Computed values

r²SCAN gives TiW2 (space group P-3m1) a bulk modulus K of 239 GPa.